We ran r2SCAN on AgCu2I2Br2 [Cmm2] (1 + 1 superlattice) and found that its mean interatomic distance between bromine and its 3 nearest neighbouring atoms is 2.517 Å.